Simulation summary

Q: What does r²SCAN give for LiMnAl2 in Fm-3m, No. 225?
A: The ρ is 3.36 g/cm³, the decomposition energy (negative if stable) is 46 meV/atom, the cohesion energy is 3.21 eV atom⁻¹ and the Fermi-level density of states is 0.38 per eV per atom.

Q: What does r²SCAN+rVV10 give for the (102) surface plane of RbInO2 in I-42d, No. 122?
A: The surface energy γ is 1.06 J m⁻².

Task: estimate the PBEsol+DMFT at 600 K with a fixed double counting result for Ti4Cu2O in Fd-3m.
Answer: minimum of the magnetic-ion character at the VBM and at the CBM (DMFT, 0 if gapless or if the gap is set by a wide band) 0.00 %

Q: What does r²SCAN+U+rVV10 give for Bi2NiO5 in P2_1/c, No. 14 (remark: the magnetic order is undecided)?
A: The magnetic moment is 0.25 μB/atom.

Q: What does r²SCAN+rVV10 give for Y3BiO6 in Ia-3, No. 206?
A: The ρ is 6.19 g/cm³, the decomposition energy (negative if stable) is 39 meV/atom and the cohesion energy is 6.51 eV atom⁻¹.

Task: estimate the r²SCAN+rVV10 result for YPd3Bi3 in P6_3/mmc, No. 194.
Answer: formation energy from the elements -0.43 eV atom⁻¹

Task: estimate the r²SCAN+rVV10 result for Mn2GeTaSe6 in Pm, No. 6.
Answer: maximum local magnetic moment 4.29 μ_B, volume magnetization μ0M 0.00 T, abs(P(EF)) 0.00 % and energy gain of the FM state over the most stable alternative spin configuration -162 meV per magnetic atom

Task: estimate the r²SCAN result for CaNiPd4 in P-6m2, No. 187.
Answer: maximum local magnetic moment 0.97 μ_B, volume magnetization μ0M 0.00 T, abs(P(EF)) 0.00 % and energy gain of the FM state over the most stable alternative spin configuration -20 meV per magnetic atom

Q: What does r²SCAN+rVV10 give for the (001) surface plane of VS2 in I-4m2, No. 119?
A: The electron work function is 5.67 eV.

Task: estimate the r²SCAN result for Nb2Mn2Al in C2/m, No. 12.
Answer: formation energy from the elements -0.22 eV atom⁻¹

Task: estimate the r²SCAN+rVV10 result for CuSc2O3(TeO3) in Pbcm.
Answer: magnetic moment 0.00 μB/atom

Q: What does r²SCAN give for Nb5N4 in Cm, No. 8?
A: The magnetic moment is 0.00 μB/atom.